Calculated properties

Q: What does SevenNet-l3i5 (machine-learned potential) give for PrBa2SbO6 (Fm-3m, no. 225) (+1.6% (110) biaxial strain)?
A: The energy difference ΔE with respect to the unstrained lattice is 5.193 meV/atom and the average in-plane stress (tensile positive) is 3.033 GPa.

Task: estimate the r2SCAN result for Si4Ge3C (P-43m, no. 215) (-1.5% (001) biaxial strain).
Answer: mass density 4.023 g cm⁻³, avg. NN distance rNN 2.137 Å, d_min(C–first shell) 2.010 Å, distance from C to its farthest first-shell neighbor 2.010 Å and εzz (z normal to the (001) plane) 1.049 %

Q: What does PBEsol give for LiInH2F2 (R3m, no. 160) (at 4 GPa)?
A: The lattice constant a is 3.824 Å, the unit-cell parameter c is 14.52 Å, the mass density is 4.384 g cm⁻³, the avg. NN distance rNN is 1.881 Å, the d_min(In–first shell) is 1.733 Å and the distance from In to its farthest first-shell neighbor is 1.733 Å.

Task: estimate the optB88-vdW result for ordered Ge0.5Si4.5C2 (Cm, no. 8).
Answer: density of states within about 0.4 eV of the Fermi energy 0.083 states/eV per atom

Q: What does PBE give for a two-dimensional (2D) nanosheet of Ge3S5Se (fixed Sn3S5Se cell)?
A: The avg. NN distance rNN is 2.509 Å, the out-of-plane distance between the outermost atoms is 2.829 Å and the average distance from the Ge site to its 6 nearest neighbors is 2.537 Å.

Q: What does PBEsol give for Mo3NbAs4 (Pm, no. 6)?
A: The density of states within about 0.2 eV of the Fermi energy is 0.588 states/eV per atom.

Q: What does PET-OMat-S (machine-learned potential) give for MoNbTa2P4 (Pm, no. 6)?
A: The arithmetic mean of the Voigt and Reuss shear moduli is 89.28 GPa, the Hill-averaged Young's modulus is 227.9 GPa, the ν (Hill average) is 0.276, the polycrystalline P-wave velocity is 5.733 km/s, the speed of sound (shear waves, polycrystal) is 3.187 km/s and the Debye temperature from elastic constants is 420.0 K.

Q: What does PBE give for Ag2Mg (Immm, no. 71) (remark: doubtful: it includes the strain energy of another functional's geometry)?
A: The ΔE (vs. Fd-3m phase) is -89.62 meV/atom.

Task: estimate the PBE result for AlGa2PAs2 (Pm, no. 6) (+2% (001) biaxial strain).
Answer: direction-averaged hole mass mh (harmonic mean) 0.171 m₀

Q: What does LDA give for Al2Co (P-3m1, no. 164)?
A: The density of states within about 0.2 eV of the Fermi energy is 0.577 states/eV per atom, the mean magnitude of the group velocity on the Fermi surface is 4.785 10⁵ m/s, the spin polarization near the Fermi level is -5.45 %, the arithmetic mean of the Voigt and Reuss shear moduli is 63.78 GPa, the Hill-averaged Young's modulus is 164.4 GPa and the elastic modulus C11 is 208.9 GPa.

Task: estimate the PET-MAD-S 1.6 (machine-learned potential) result for 24R-SiC (R3m, no. 160) (ε_[0001] = +1.5%, uniaxial).
Answer: energy difference ΔE with respect to the unstrained lattice 3.368 meV/atom and uniaxial stress (+ tensile, − compressive) 7.067 GPa

Task: estimate the LDA result for L12 LaPb3 (Pm-3m) (-2% biaxial strain in the (001) plane) (remark: doubtful).
Answer: mean magnitude of the group velocity on the Fermi surface 5.485 10⁵ m/s and energy difference ΔE with respect to the unstrained lattice 4.631 meV/atom